Simulation summary

Crystal & Space group & System & Method & Remark & Result & measured \\
\hline
AlTaSe$_{4}$ & P-6m2, hexagonal & 0.5 GPa & PBE+D3(BJ) & - & lattice constant a 3.460 Å; lattice constant c 23.81 Å; density 7.046 g/cm³; mean distance to the nearest neighbour 2.570 Å; shortest distance from Ta to its first shell of neighbours 2.599 Å; longest distance from Ta to its first shell of neighbours 2.606 Å & - \\
O3-NaCrO$_{2}$ & - & 5 GPa & PBEsol & - & net moment 0.75 μB/atom & - \\
GaBP$_{2}$ & R3m, rhombohedral & biaxially strained by +0.8% in the (0001) plane & PBE & without LO-TO splitting & top optical phonon 710 cm-1 & - \\
Pb$_{6}$C$_{5}$Ge & P3m1, trigonal & - & rev-vdW-DF2 & - & volume 21.0 Å³/atom & - \\
LuTaO4 & P21 & - & AM05 & doubtful & mean electron mass 2.02 m_e & - \\
ordered AlP$_{0.5}$As$_{0.5}$ & P3m1, trigonal & in the unit cell of Ga$_{2}$PAs & PBEsol & - & mean electron mass 0.39 m_e & - \\
Al2NP & P3m1 & +1.5% biaxial strain in the (0001) plane & PBEsol & - & volume 15.3 Å³/atom & - \\
Ba2SrTi3O9 & P-3m1 & - & LDA+U & - & mean electron mass 0.62 m_e & - \\
Cu$_{2}$PbNP & P4/mmm, tetragonal & - & PBE & - & lowest optical phonon at the zone centre (negative if imaginary) -162.0 cm⁻¹ & - \\
Mo$_{3}$Ag & P2/m, monoclinic & +3% uniaxial deformation along [100] & PET-MAD-S 1.6 (machine-learned potential) & - & energy relative to the unstrained cell 6.827 meV/atom; uniaxial stress, positive in tension 4.392 GPa & - \\
Ge2V2Te5 & P-3m1 & P-3m1 order with 43% unlike pairs & rVV10 & - & density 5.949 g/cm³; mean distance to the nearest neighbour 2.825 Å; lattice constant a 4.066 Å; lattice constant c 34.51 Å & - \\
zinc blende CdSe & - & - & B3PW91 & - & computed smallest direct gap 1.665 eV & band gap = 1.7 eV (sphalerite, 300 K, direct) \\
SnO & - & sheet, +1.5% biaxial strain in its plane & PBEsol & - & ionization energy 5.32 eV & - \\
PbGa$_{2}$ZrO$_{6}$ & R32, rhombohedral & - & PBE & doubtful: it includes the strain energy of another functional's geometry & energy of formation -1.88 eV/atom & - \\
CsBr & Pm-3m & on the lattice of CsCl & PBE+D3(BJ) & - & Poisson's ratio (Hill average) 0.272; longitudinal speed of sound in a polycrystal 3.007 km/s; transverse speed of sound in a polycrystal 1.682 km/s; elastic Debye temperature 169.9 K & unstrained CsBr (CsCl structure, Pm-3m): transverse speed of sound = 1.393 km/s (polycrystal, derived from elastic constants and density, VRH average); unstrained CsBr (CsCl type, Pm-3m): longitudinal speed of sound = 2.491 km/s (single crystal, 286 K, Hill average of single-crystal constants, ultrasonic pulse); unstrained CsBr (Pm-3m): Debye temperature = 148 K; unstrained CsBr (cubic, Pm-3m): Poisson's ratio = 0.26 (293 K, polycrystalline average calculated from single-crystal elastic data) \\
Sr$_{2}$OSe & R-3m, rhombohedral & - & PBE0@PBE & - & computed smallest direct gap 3.871 eV & - \\